DFT results

crystal & symmetry & functional & remark & ΔH_f [eV per atom] \\
\hline
orthorhombic Zr2AgIn & Pmmm & LAK & - & -0.10 \\
orthorhombic NbSb2 (niobium diantimonide) & Immm & DFT (PBEsol) & - & 0.34 \\
CsLiOsO4 & I-4 & MACE-MPA-0 (machine-learned potential) & - & -1.53 \\
hexagonal ZrOsGa & P-62m & r2SCAN+SOC & doubtful: it includes the strain energy of another functional's geometry & -0.61 \\
triclinic Zn9Al2Ga & P-1 & DFT (PBEsol) & - & 0.03 \\
tetragonal Hf4GaSi & I422 & DFT (PBEsol) & - & -0.62 \\
cubic Ni2Sn & Fd-3m & optB88-vdW & - & 0.00 \\
hexagonal Zr3MoC2N2 & P-6m2 & hybrid DFT (HSE06) & doubtful: it includes the strain energy of another functional's geometry & -1.12 \\
AgSn2 & I4/mcm & hybrid DFT (HSE06) & - & 0.09 \\
CaYGe2 & Amm2 & TPSS & - & -0.81 \\
tetragonal Rh3CuAl2 & P4/mmm & DFT (PBEsol) & - & -0.72 \\
monoclinic In2Ga4SbP5 & Cm & DFT (r2SCAN) & - & -0.36 \\